DFT results

Compound & Symmetry & Case & Method & Mean outward relaxation of the nearest neighbours around the defect [angstrom] & Largest displacement of a host atom [angstrom] \\
\hline
hexagonal Ge3Si3N8 & P-6, #174 & neutral Si-on-Ge antisite defect, 28-atom cell & GGA-PBEsol & -0.080 & 0.087 \\